Simulation summary

compound	symmetry	method	volume [Å^3/atom]
Sr2Mg3S5	Cmcm, No. 63	r2SCAN	22.7
BiSbO2Se	I4mm, No. 107	r2SCAN+rVV10	18.1